DFT results

r2SCAN+rVV10 predicts that a 5-layer stack of MoS2 in AbA CaC BcB CbC BaB stacking (bottom-up stacking notation, uppercase anions) (remark: not checked against measurements) has an interlayer binding energy Eb per interface of 22.18 meV/Å², a potential step (top vacuum minus bottom vacuum) of 56.5 mV and an out-of-plane 2D polarization (positive upward) of 0.500 pC/m.
LDA predicts that a 5-layer stack of WSe2 in AbA BcB CaC AcA BaB stacking (bottom-up stacking notation, uppercase anions) (remark: not checked against measurements; the LDA lacks long-range dispersion) has an interlayer binding energy Eb per interface of 12.70 meV/Å².
LDA gives a 5-layer stack of BN in Ab Ca Bc Cb Ba stacking (bottom-up stacking notation, uppercase anions) (remark: not checked against measurements; the LDA lacks long-range dispersion) an interlayer binding energy Eb per interface of 10.24 meV/Å².
LDA predicts that a 5-layer stack of WS2 in AbA BcB CbC BaB AcA stacking (sites lettered from the bottom, anions in capitals) (remark: not checked against measurements; the LDA lacks long-range dispersion) has an interlayer binding energy Eb per interface of 12.24 meV/Å².